the (100) Cs₂PbCl₂Br₂ surface (space group I4/mmm, No. 139) (t_film = 14.0 Å) was studied in HSE06, where its calculated smallest direct gap equals 3.583 eV.

Within PBEsol+D3, the (100) In₄PAs₃ surface (space group Pmn2₁, No. 31) (t_film = 6.4 Å) is found to have a calculated smallest direct gap of 0.460 eV.

Within HSE06, the (112̄0) Al₄NP₃ surface (space group R3m, No. 160) (t_film = 5.5 Å) is found to have a calculated smallest direct gap of 1.296 eV.

The (010) surface of Ba3WO6 (space group C2/m) (12.1 Å film) was studied in PBEsol, where its calculated smallest direct gap equals 2.964 eV.

The (010) surface of Sc2Zr2O7 (space group C2/m) (4.4 Å film) was studied in optB88-vdW, where its calculated smallest direct gap equals 3.360 eV.

Within HSE12s, a freestanding sheet of CdSn₂O₂Br₂ (space group C2/m, No. 12) (1L nanosheet) is found to have a calculated smallest direct gap of 3.342 eV.

The (010) surface of Y3Sc2InN6 (space group Cmmm) (7.1 Å film) was studied in HSE06, where its calculated smallest direct gap equals 2.190 eV.

the (112̄0) LaPdP surface (space group P6₃/mmc, No. 194) (t_film = 8.5 Å) was studied in HSE06, where its calculated smallest direct gap equals 0.678 eV.

Within HSE06, the (112̄0) ZnHfN₂ surface (space group P3m1, No. 156) (t_film = 9.7 Å) is found to have a calculated smallest direct gap of 3.117 eV.

A freestanding sheet of Hf₂TiS₂Se₄ (space group C2/m, No. 12) (1L nanosheet) was studied in rVV10, where its calculated smallest direct gap equals 0.215 eV.

the (112̄0) Rb₄KH₅ surface (space group R3̄m, No. 166) (t_film = 6.2 Å) was studied in HISS, where its calculated smallest direct gap equals 3.460 eV.

Within HSE06, the (010) La₂WN₄ surface (space group Fddd, No. 70) (t_film = 10.6 Å) is found to have a calculated smallest direct gap of 2.206 eV.

Within HSE06, the (110) zinc-blende InP surface (t_film = 14.5 Å) is found to have a calculated smallest direct gap of 1.731 eV. In experiments on bulk InP (cubic (-43m), F-43m), the band gap is 1.35 eV.

Within HISS, a sheet of HPbOI (space group C2/m) (2 layers) is found to have a calculated smallest direct gap of 3.266 eV.

Within HSE06, the (110) PdTl₂F₆ surface (space group Fm3̄m, No. 225) (t_film = 6.0 Å) is found to have a calculated smallest direct gap of 3.919 eV.

Within r2SCAN+SOC, the (110) Ga₃PAs₂ surface (space group Cmc2₁, No. 36) (t_film = 11.6 Å) is found to have a calculated smallest direct gap of 1.759 eV.

the (010) Cd₄ZnS₄Se surface (space group Imm2, No. 44) (t_film = 8.1 Å) was studied in HISS+SOC, where its calculated smallest direct gap equals 2.861 eV.

A freestanding sheet of LaH₂I (space group R3̄m, No. 166) (1L nanosheet) was studied in HSEsol, where its calculated smallest direct gap equals 3.337 eV and its hole mass (harmonic mean over directions) equals 0.762 m_e.

Within HSE06+D3, Ca₂In₂S₅ (space group P3̄m1, No. 164) is found to have a calculated smallest direct gap of 1.714 eV and a hole mass (harmonic mean over directions) of 0.723 m_e.

Within TASK, a sheet of PtS2Cl2 (space group C2/m) (3 layers) is found to have a calculated smallest direct gap of 0.876 eV.

Within HSE06@PBE, the (010) surface of SiGeO4 (space group Cmmm) (12.3 Å film) is found to have a calculated smallest direct gap of 4.242 eV.

The (11-20) surface of CsCaSbCl6 (space group P312) (10.5 Å film) was studied in HSE12, where its calculated smallest direct gap equals 4.455 eV.

the (100) GaAl₄N₂P₃ surface (space group I4̄m2, No. 119) (t_film = 3.6 Å) was studied in HISS, where its calculated smallest direct gap equals 2.455 eV.

The (100) surface of MgTl2SiTe4 (space group I-42m) (12.5 Å film) was studied in HSE06, where its calculated smallest direct gap equals 1.393 eV.

Within r2SCAN, the (112̄0) CeTi₂O₆ surface (space group P3̄1m, No. 162) (t_film = 5.1 Å) is found to have a calculated smallest direct gap of 1.826 eV. In the lab, bulk CeTi2O6 (C2/m) shows a band gap of 2.7 eV.

the (010) Bi₅Sb₇ surface (space group Cm, No. 8) (t_film = 6.6 Å) was studied in BEEF-vdW, where its calculated smallest direct gap equals 0.520 eV.

the (010) Ba₂ZnSn surface (space group P2₁/m, No. 11) (t_film = 9.6 Å) was studied in HSE06, where its calculated smallest direct gap equals 0.329 eV.

the (0001) Pt₂AgTe₃ surface (space group P3̄m1, No. 164) (t_film = 15.5 Å) was studied in HSE06 (remark: doubtful), where its calculated smallest direct gap equals 0.446 eV.

the (010) InAl₂P₂As surface (space group Cm, No. 8) (t_film = 8.0 Å) was studied in HSEsol, where its calculated smallest direct gap equals 2.331 eV.

the (001) rock-salt KBr surface (t_film = 13.1 Å) was studied in GW (G0W0@r2SCAN) (remark: doubtful), where its calculated smallest direct gap equals 7.475 eV. Experimentally, bulk KBr (rock-salt, Fm-3m) has a band gap of 7.5 eV (approximate).

the (112̄0) Sr₂NH surface (space group R3̄m, No. 166) (t_film = 13.2 Å) was studied in r2SCAN+rVV10, where its calculated smallest direct gap equals 1.147 eV.

HgPb2Br4 (space group C2/m) was studied in r2SCAN+rVV10, where its calculated smallest direct gap equals 1.501 eV.